formula, space group, method, remark, formation enthalpy [eV atom⁻¹]
CoRh2Se4, "Fd-3m, cubic", DFT (PBEsol), -, -0.38
KAuCl2, "C2/m, monoclinic", r²SCAN+SOC, doubtful: it includes the strain energy of another functional's geometry, -1.23
Bi8O8Te3S, "P4/mmm, tetragonal", DFT (r2SCAN), -, -0.99
Pd2Te3, "R-3m, rhombohedral", DFT (PBEsol), -, -0.35
ZrP2O6F2, P-3m1, DFT (LDA), doubtful: it includes the strain energy of another functional's geometry, -3.04
Ni12ZnGe3, "Im-3m, cubic", BEEF-vdW, doubtful: it includes the strain energy of another functional's geometry, -0.21
Ga3BNP3, Cm, MACE-MPA-0 (machine-learned potential), -, -0.22
Y2MnAsO8, I-4m2, DFT (PBEsol), -, -2.47
Sc4TiIr5, "P4/mmm, tetragonal", MS-B86bl, doubtful: it includes the strain energy of another functional's geometry, -0.94
Pt2NiAl3, "R3m, rhombohedral", vdW-DF-cx, doubtful: it includes the strain energy of another functional's geometry, -0.62
VNi2Ga, "P4/mmm, tetragonal", DFT (PBEsol), -, -0.29
Zr2MoO6, "C2/m, monoclinic", DFT (r2SCAN), -, -3.14